ωB97M-V//r²SCAN+rVV10 run on α-cristobalite SiO2(101) slab with a surface concentration of 4.9 F atoms per nm², ligand transfer F* + BBr3 → Br* + BFBr2, which hands Br to a top Si atom (originally bonded to 3 O and 1 F), A = 1.63 nm² per surface cell (remark: r2SCAN+rVV10 missed its lab check on barriers) finished: barrier height measured from the adsorbed state = 1.42 eV, saddle-point energy relative to the separated reactants = 1.02 eV, activation energy of the reverse reaction, measured from the adsorbed products = 1.53 eV, overall energy barrier, desorption included (largest energy rise from any state to any later state) = 1.42 eV
rev-vdW-DF2//r²SCAN+rVV10 run on bare Si(100), with buckled dimers (p(2×2)), reaction SiH3Me → SiH2Me* + H* (SiH3Me = methylsilane), 1.18 nm² cell (remark: r2SCAN+rVV10 missed its lab check on barriers; a lower path may exist) finished: barrier height measured from the adsorbed state = 0.35 eV, ΔE‡ relative to the separated reactants = -0.20 eV